Computed values

Within r2SCAN+rVV10, interstitial O near the interface of amorphous HfO2 on monolayer WS2 (0.1 Å into the monolayer WS2 from interface 1, bonded to 1 S at charge 0, bonded to 1 H + 1 Hf at charge -2) (remark: one site in one model; a metastable level in HSE06; its depth differs with its charge; the same calculation in HSE06 missed its lab check) is found to have a 0/-1 transition energy above the valence-band top of single-layer WS₂ of 1.56 eV.